Computed values

With ωB97X-D3(BJ), we obtain for gaseous GaFBr2⁺ (doublet, cation of: dibromofluorogallium) a zero-point vibrational energy (ZPVE) of 0.106 eV.
Calculations on gaseous TaCl3(OiPr) (name: trichloro(isopropoxo)tantalum) with ωB97X-D3(BJ) yield a zero-point vibrational energy (ZPVE) of 2.789 eV.
Calculations on gaseous GeH2(OMe)2⁺ (doublet, cation of: dimethoxygermane) with ωB97X-D3(BJ) yield a zero-point vibrational energy (ZPVE) of 2.657 eV.
With ωB97X-D3(BJ), we obtain for gaseous OsOCl4 (name: tetrachlorooxoosmium) a zero-point vibrational energy (ZPVE) of 0.258 eV, a lowest harmonic vibrational wavenumber of 60 cm⁻¹ and a highest harmonic vibrational frequency of 1148 cm⁻¹.